Calculated properties

Compound	Space group	System	Theory	Remark	Result
cubic AlP	-	ε$_{biax}$ = -4.5% in the (001) plane	SCAN	-	energy relative to the unstrained cell 39.55 meV/atom; mean in-plane stress, positive in tension -7.221 GPa
zinc-blende InP	-	ε$_{biax}$ = +1.5% in the (111) plane	DFT (PBE)	-	energy relative to the unstrained cell 4.219 meV/atom; mean in-plane stress, positive in tension 1.871 GPa
2H-SnS$_{2}$	P$\bar{3}$m1, #164	-2.25% [1$\bar{1}$00] uniaxial strain, lateral dimensions fixed	SevenNet-l3i5+D3(BJ) (machine-learned potential)	-	energy relative to the unstrained cell 4.411 meV/atom; uniaxial stress, positive in tension -2.867 GPa
ZrO$_{2}$	P4$_{2}$/nmc, #137	+3% [110] uniaxial strain, lateral dimensions fixed	rigid-ion Morse (force field)	doubtful	energy relative to the unstrained cell 19.76 meV/atom; uniaxial stress, positive in tension 18.72 GPa
AlScN$_{2}$	R$\bar{3}$m, #166	+3.38% [0001]/[11$\bar{2}$0] shear strain	PET-OMAD-S+D3(BJ) (machine-learned potential)	-	energy relative to the unstrained cell 4.943 meV/atom; shear stress 4.980 GPa
HgMgS$_{2}$	P$\bar{4}$m2, #115	ε$_{biax}$ = -2% in the (001) plane	PET-OMat-S (machine-learned potential)	-	energy relative to the unstrained cell 3.134 meV/atom; mean in-plane stress, positive in tension -1.026 GPa
2H-SiC	P63mc	+2% biaxial strain in the (0001) plane	SevenNet-l3i5 (machine-learned potential)	-	energy relative to the unstrained cell 12.82 meV/atom; mean in-plane stress, positive in tension 9.549 GPa
Cd2SSe	P-4m2	+2% uniaxial strain along [001]	Stillinger-Weber (force field)	-	energy relative to the unstrained cell 2.463 meV/atom; uniaxial stress, positive in tension 1.513 GPa
BN	Fmm2, #42	(010) plane strained biaxially by +1%, remaining dimensions unchanged	GFN1-xTB (tight binding)	-	energy relative to the unstrained cell 6.033 meV/atom; mean in-plane stress, positive in tension 10.15 GPa
B2NP	P3m1	+1.5% biaxial strain in the (0001) plane, other dimensions held	PET-OMat-S (machine-learned potential)	-	energy relative to the unstrained cell 6.228 meV/atom; mean in-plane stress, positive in tension 7.229 GPa
LiScS2	R-3m	+2.25% uniaxial strain along [1-100], other dimensions held	DFT (PBEsol)	-	energy relative to the unstrained cell 3.547 meV/atom; uniaxial stress, positive in tension 2.959 GPa
α-Ca	-	+3% [001]/[110] shear strain	PET-OMat-S (machine-learned potential)	-	energy relative to the unstrained cell 1.645 meV/atom; shear stress 0.417 GPa
cubic Mg$_{2}$Si	-	under uniaxial strain of -1.5% in the [110] direction	DFT (PBE)	-	energy relative to the unstrained cell 1.697 meV/atom; uniaxial stress, positive in tension -1.653 GPa
ZnTe	F-43m	+1% biaxial strain in the (111) plane, other dimensions held	bond-order (force field)	-	energy relative to the unstrained cell 2.197 meV/atom; mean in-plane stress, positive in tension 1.232 GPa
InBN2	P-4m2	+0.5% biaxial strain in the (001) plane	PET-OMAD-S (machine-learned potential)	-	energy relative to the unstrained cell 0.555 meV/atom; mean in-plane stress, positive in tension 1.780 GPa
α-AlF$_{3}$	R$\bar{3}$c, #167	ε$_{biax}$ = -1.5% in the (0001) plane	BLYP	-	energy relative to the unstrained cell 1.128 meV/atom; mean in-plane stress, positive in tension -0.874 GPa
sphalerite-type CdTe	-	under uniaxial strain of +1.6% in the [110] direction	PBEsol+D3	-	energy relative to the unstrained cell 0.876 meV/atom; uniaxial stress, positive in tension 0.515 GPa
LiI	Fm$\bar{3}$m, #225	under uniaxial strain of +2% in the [001] direction	r2SCAN meta-GGA	-	energy relative to the unstrained cell 0.895 meV/atom; uniaxial stress, positive in tension 0.540 GPa
ZB GaAs	-	+2.4% [110] uniaxial strain, lateral dimensions fixed	Tersoff (force field)	-	energy relative to the unstrained cell 4.838 meV/atom; uniaxial stress, positive in tension 2.775 GPa
ferroselite (FeSe$_{2}$)	-	under uniaxial strain of -1% in the [001] direction	DFT (PBEsol)	-	energy relative to the unstrained cell 1.135 meV/atom; uniaxial stress, positive in tension -2.211 GPa
sphalerite (ZnS)	-	+4.5% [001]/[110] shear strain	RPBE+D3	-	energy relative to the unstrained cell 5.504 meV/atom; shear stress 2.010 GPa
SnGeSi$_{4}$	I$\bar{4}$m2, #119	(001) plane strained biaxially by +4.5%, remaining dimensions unchanged	DFT (PBEsol)	-	energy relative to the unstrained cell 45.60 meV/atom; mean in-plane stress, positive in tension 6.567 GPa
rock-salt MgS	Fm$\bar{3}$m, #225	ε$_{biax}$ = +1% in the (001) plane	PET-OMat-S (machine-learned potential)	-	energy relative to the unstrained cell 1.601 meV/atom; mean in-plane stress, positive in tension 1.415 GPa
magnesite (MgCO$_{3}$)	-	(0001) plane strained biaxially by +1%, remaining dimensions unchanged	PET-MAD-S 1.6+D3(BJ) (machine-learned potential)	-	energy relative to the unstrained cell 1.899 meV/atom; mean in-plane stress, positive in tension 3.231 GPa
Li2O	Fm-3m	-3% biaxial strain in the (001) plane	rigid-ion Morse (force field)	-	energy relative to the unstrained cell 8.200 meV/atom; mean in-plane stress, positive in tension -5.430 GPa
ZrSiC$_{2}$	R3m, #160	under uniaxial strain of +1.5% in the [0001] direction	SevenNet-l3i5 (machine-learned potential)	-	energy relative to the unstrained cell 2.216 meV/atom; uniaxial stress, positive in tension 3.433 GPa
cubic CdF$_{2}$	-	ε$_{biax}$ = +1.5% in the (001) plane	PET-OMat-S (machine-learned potential)	-	energy relative to the unstrained cell 3.211 meV/atom; mean in-plane stress, positive in tension 2.499 GPa
NaSbF6	Fm-3m	+3% uniaxial strain along [111]	PET-OMat-S (machine-learned potential)	-	energy relative to the unstrained cell 0.763 meV/atom; uniaxial stress, positive in tension 0.438 GPa
SiGe	P$\bar{3}$m1, #164	under uniaxial strain of +1.2% in the [0001] direction	rSCAN	-	energy relative to the unstrained cell 1.867 meV/atom; uniaxial stress, positive in tension 2.303 GPa
cubic GaP	-	ε$_{biax}$ = -1.2% in the (001) plane	GFN1-xTB (tight binding)	-	energy relative to the unstrained cell 2.211 meV/atom; mean in-plane stress, positive in tension -1.344 GPa
face-centered cubic Ag	-	ε$_{biax}$ = -1.5% in the (001) plane	revPBE	doubtful: the k-mesh, or the interpolation on it, may be too coarse	energy relative to the unstrained cell 1.377 meV/atom; mean in-plane stress, positive in tension -1.181 GPa
InAlPAs	P3m1	+1.5% biaxial strain in the (0001) plane, other dimensions held	PBE+D3(BJ)	-	energy relative to the unstrained cell 5.490 meV/atom; mean in-plane stress, positive in tension 2.331 GPa